compound & system & theory & remark & ΔE_form at ε_vol = -1.5% (hydrostatic), q = -1, E_F at VBM [meV] & ΔE_form at ε_vol = +1.5% (hydrostatic), q = -1, E_F at VBM [meV] & formation energy at -2% (001) biaxial strain relative to the unstrained crystal, charge state -1, Fermi level at the valence band maximum [meV] & formation energy at +2% (001) biaxial strain relative to the unstrained crystal, charge state -1, Fermi level at the valence band maximum [meV] & formation energy change ΔE_form at the VBM for defect charge -1 (uniaxial stress ∥ [100], -1% strain) [meV] & formation energy change ΔE_form at the VBM for defect charge -1 (uniaxial stress ∥ [100], +1% strain) [meV] \\
\hline
ferroelectric orthorhombic HfO2 & La_Hf–Mg_Hf center, lowest-energy structure taken separately for each charge & HSE06 & not checked against measurements & 249 & -249 & 270 & -345 & 44 & -49 \\